amorphous HfO2 with 6.7 OH per nm², H2O adsorbed on a full inhibitor layer of HCOOH (bound by HCOOH + OH* → CHO2* + H2O; 6.7 per nm²), 1.19 nm² cell by r2SCAN+rVV10 (remark: one patch of a glass that a learned potential made) => adsorption-induced change in cell dipole moment, positive with the positive end outward 0.27 e Å, ZPVE contribution to the adsorption energy 0.13 eV, ΔS_ads^harm at 250 °C, 1 bar -154 J/(mol K)
a-SiO2 with an OH site density of 4.1 sites/nm², H2O adsorbed on a full inhibitor layer of trimethoxy(phenyl)silane (bound by SiPh(OMe)3 + H* → SiC8H11O2* + CH4O; 2.1 per nm²), A = 1.45 nm² per cell by optB88-vdW//r2SCAN+rVV10 (remark: r2SCAN+rVV10 missed its lab check on layers' densities and losses; one patch of a glass that a learned potential made; the slab has a lower form) => adsorption energy for molecular (undissociated) adsorption, negative if favourable -0.75 eV